Computed values

Calculations on a Cl–C defect pair (Clᵢ–C(Si)) in diamond cubic elemental silicon (net spin 1 μB at charge 0 and 0 μB at charge -1, in a metastable form at charge 0) with DD-r2SCAN (remark: it has rearranged away from the named sites; such values missed their lab check) yield a luminescence band width at 0 K for capture of a hole by the defect with charge -1 of 0.12 eV.

With HISS, we obtain for a vacancy–P defect pair (VN–PSi) in β-trisilicon tetranitride (P6₃/m, no. 176) (on the N site with 3 Si neighbours at a mean 1.74 Å, net spin 0 μB at charge 0 and 1 μB at charge -1) (remark: one charge is never the lowest (negative U); such values missed their lab check) a luminescence band width at 0 K for capture of a hole by the defect with charge -1 of 0.66 eV.

Calculations on C on N's site next to a vacancy of Al in wurtzite AlN (P63mc) (net spin 0 μB at charge +2 and 1 μB at charge +1) with HISS (remark: it has rearranged away from the named sites; the same atoms are lower as another defect; one charge is never the lowest (negative U); an unsure charge correction; such values missed their lab check) yield a FWHM at 0 K of the luminescence from electron capture by a centre of charge +2 of 0.63 eV and a luminescence band width at 0 K for capture of a hole by the defect with charge +1 of 0.67 eV.